Sn₈CuCs₇I₈O₄₈ [P3]; r2SCANh; net magnetic moment μ: 0.0 μ_B/atom
Hf₂KSe₄ [Cmcm]; r2SCAN+rVV10; net magnetic moment μ: 0.1 μ_B/atom